First-principles data

| crystal | symmetry | case | method | remark | energy relative to the most stable terrace site [eV] |
|---|---|---|---|---|---|
| Al | Fm-3m | adsorbed atomic C on the (111) surface, unreconstructed, with the B step (close-packed, with a triangular microfacet), on the vicinal (332) surface with terraces 13.1 Å wide, one C per 8.5 Å of step, with C at the step, bonded to 1 Al of the terrace, 1 Al of the step's edge and 2 Al of the step's foot | DFT (PBEsol) | not checked against measurements; sensitive to the k-mesh | -0.22 |
| Cu | Fm-3m | adsorbed atomic B on the (111) surface, unreconstructed, with the B step (close-packed, with a triangular microfacet), on the vicinal (332) surface with terraces 11.7 Å wide, one B per 7.6 Å of step, with B at the step, bonded to 1 Cu of the step's foot, 2 Cu of the step's edge and 2 Cu of the terrace | r²SCAN+rVV10 on rescaled PBEsol geometries | not checked against measurements | -0.87 |
| Rh | Fm-3m | adsorbed atomic H on the (111) surface, unreconstructed, with the B step (close-packed, with a triangular microfacet), on the vicinal (332) surface with terraces 12.3 Å wide, one H per 8.0 Å of step, with H in the terrace's middle, in an hcp hollow, bonded to 3 Rh of the terrace | r²SCAN+rVV10 on rescaled PBEsol geometries | not checked against measurements; run without spin, though the metal is nearly magnetic | 0.03 |
| TiN | Fm-3m | adsorbed atomic Cl on the (100) surface, unreconstructed, with the step along [010], on the vicinal (501) surface with terraces 10.5 Å wide, one Cl per 8.4 Å of step, with Cl at the step, bonded to 1 Ti of the step's edge and 1 Ti of the step's foot | r²SCAN+rVV10 on rescaled PBEsol geometries | not checked against measurements | -0.92 |
| Ru | P63/mmc | adsorbed atomic I on the (0001) surface, unreconstructed, with the A step (close-packed, with a square microfacet), on the vicinal (01-19) surface with terraces 10.5 Å wide on average, between A and B steps in turn, one I per 8.1 Å of step, with I at the step, bonded to 2 Ru of the step's edge, 2 Ru of the step's foot and 1 Ru of the terrace | r²SCAN+rVV10 on rescaled PBEsol geometries | not checked against measurements | -0.12 |